ordered Cs0.5Rb0.5Cl (space group No. 123) | PET-OMat-S (machine-learned potential) | lowest zone-centre optic mode frequency (negative when imaginary): 36.03 cm-1
W2MoSi6 (space group No. 21), (001)-oriented surface, 19.8 Å thick film | PET-OMat-S+D3(BJ) (machine-learned potential) | surface energy per unit area: 2.44 J m-2
orthorhombic tridymite (SiO2) (space group No. 20), (110)-oriented surface, 13.1 Å thick film | DFT (LDA) (remark: doubtful: it includes the strain energy of another functional's geometry) | surface energy per unit area: 2.02 J m-2; vs measured: SiO2 (amorphous): mean surface energy 0.27 J/m² (surface enthalpy)
PdCd3 (space group No. 221), Pt at the Pd position (PtPd), substitution level 1/8 | WC | average DOS within approximately ±0.4 eV of the Fermi level: 0.323 states/eV per atom
ordered ZrGe0.5Si0.5O4 (space group No. 115), Al at the Zr position (AlZr), substitution level 1/4 | DFT-PBEsol | total spin magnetic moment of the cell: 1 Bohr magnetons | maximum spin magnetic moment on a single atom: 0.148 Bohr magnetons
TiGeO4 (space group No. 65), neutral O vacancy (VO) (next to 2 Ge and 1 Ti), vs. pure elements, 24 atoms/cell | SevenNet-l3i5 (machine-learned potential) | defect formation enthalpy ΔHf: 4.03 eV
TaNbN (space group No. 157), C at the N position (CN) (site 1 of 2), substitution level 1/9 | DFT-PBEsol | average DOS within approximately ±0.4 eV of the Fermi level: 0.359 states/eV per atom
4Hb-TaSe2 (space group P63/mmc), sheet, 4 layers | r2SCAN+D3(BJ) | average DOS within approximately ±0.2 eV of the Fermi level: 0.620 states/eV per atom
ordered NbAs0.5P0.5 (space group No. 44), (010)-oriented surface, 3.4 Å thick film | DFT-PBE | mean nearest-neighbour distance: 2.451 Å | vertical distance between the film's topmost and bottommost nuclei: 4.818 Å | minimum nearest-neighbour distance: 2.412 Å
WMo4 (space group C2/m), (100) surface, 6.5 Å film | DFT-PBE | surface energy per unit area: 3.08 J m-2
InGaO3 (space group No. 148), (0001)-oriented surface, 9.4 Å thick film | DFT-PBEsol | electron affinity χ: 4.57 eV
CdGeCl6 (space group No. 146) | PBE+D3(BJ) | lattice constant a: 6.365 Å | lattice constant c: 17.30 Å | theoretical density: 3.264 g/cc | mean nearest-neighbour distance: 2.368 Å | mean spacing of neighbouring layers: 5.766 Å
Al3GaO6 (space group Cm), Zn substituting for Ga, 1 in 4 | DFT (LDA) (remark: doubtful: the moment doesn't fit the electron count, so bands are partly filled on this k-mesh) | total spin magnetic moment of the cell: 0.613 Bohr magnetons | maximum spin magnetic moment on a single atom: 0.072 Bohr magnetons
ZrTiGe2 (space group P-6m2) | DFT-PBE | average DOS within approximately ±0.2 eV of the Fermi level: 0.229 states/eV per atom | mean Fermi speed: 3.736 10⁵ m/s
TiNbGe2 (space group No. 65), (010)-oriented surface, 9.4 Å thick film | DFT-PBE | electron work function: 3.75 eV
MgZnSnO4 (space group No. 26) | MACE-MPA-0 (machine-learned potential) | E_f: -2.01 eV per atom